DFT results

At the DFT-r2SCAN level, IrPtAg2Cu6 (Pm) shows a computed VBM–CBM gap of 0.0 eV.
At the DFT-HSE06 level, Sr2MnSO6 (Fm-3m, no. 225) (remark: not the ground state) shows a computed VBM–CBM gap of 3.4 eV.
According to DFT-PBEsol, WVGeSi3 (Cm) has a computed VBM–CBM gap of 0.0 eV.
According to DFT-PBEsol, BaCu2 (Fd-3m) has a computed VBM–CBM gap of 0.0 eV.
At the DFT-r2SCAN level, Ir2PtNi (Pmmm) shows a computed VBM–CBM gap of 0.0 eV.
According to r²SCAN+SOC, YTiO (P4/nmm, no. 129) has a computed VBM–CBM gap of 0.0 eV.
At the DFT-HSE06 level, RuPd (P-3m1, no. 164) shows a computed VBM–CBM gap of 0.0 eV.
According to DFT-r2SCAN, MgZn3Se2Te2 (P3m1, no. 156) (at p = 4 GPa) has a computed VBM–CBM gap of 1.4 eV.
According to HSE03, Te (tellurium) (P3121, no. 152) has a computed VBM–CBM gap of 0.7 eV. When Te (P3121) is measured, the band gap is 0.34 eV (crystalline Te).
At the CAM-B3LYP level, InAl2P2N (I-4m2, no. 119) shows a computed VBM–CBM gap of 4.0 eV.
At the GFN1-xTB (tight binding) level, ZrTi2SnS8 (P2/m) (remark: doubtful: it relaxed to a cell whose proportions differ from the given one's by over 8%) shows a computed VBM–CBM gap of 0.0 eV.
According to DFT-HSE06, MgAu2ZnSn (P3m1) has a computed VBM–CBM gap of 0.0 eV.
At the DFT-HSE06 level, ZnTe (zinc telluride) (strained +3% in shear between [001] and [110]) shows a computed VBM–CBM gap of 2.1 eV. Measurements on unstrained ZnTe (cubic, F-43m) find a band gap of 2.26 eV (300 K).
At the DFT-r2SCAN level, V6Mo3MnCr2 (Cmmm, no. 65) (+2.4% uniaxial deformation along [010]) shows a computed VBM–CBM gap of 0.0 eV.
According to DFT-HSE06, MgY2O4 (Cmce, no. 64) has a computed VBM–CBM gap of 5.7 eV.
According to DFT-r2SCAN, AuAgCl6 (P312, no. 149) (strained +3.38% in shear between [0001] and [1-100]) has a computed VBM–CBM gap of 0.2 eV.
At the WC level, Na2CaHfTe4 (P2/m, no. 10) shows a computed VBM–CBM gap of 0.2 eV.
At the PBEsol+DMFT level, FeB (iron monoboride) (Cmcm, no. 63) (+2.4% biaxial (001) strain at constant perpendicular cell length) shows a computed VBM–CBM gap of 0.0 eV. In the lab, unstrained FeB (Pnma) shows a band gap of 0 eV (a metal, no gap).
At the DFT-r2SCAN level, Zr2Si3C5 (I-4m2, no. 119) (keeping the Ti2Si3C5 lattice) shows a computed VBM–CBM gap of 0.0 eV.
According to DFT-r2SCAN, HgSn3Te3Se (Amm2, no. 38) (keeping the PbSn3Te3Se lattice) has a computed VBM–CBM gap of 0.0 eV.
According to HISS, CsSnBr3 (cesium tin tribromide) (I4/mcm, no. 140) (keeping the CsPbBr3 lattice) has a computed VBM–CBM gap of 1.4 eV.
At the WC level, Ge2C (I-4m2, no. 119) shows a computed VBM–CBM gap of 0.0 eV.
At the AM05 level, L12 NbCo3 (Pm-3m) shows a computed VBM–CBM gap of 0.0 eV.
According to DFT-HSE06, BaMg3Se4 (P63/mmc) has a computed VBM–CBM gap of 2.4 eV.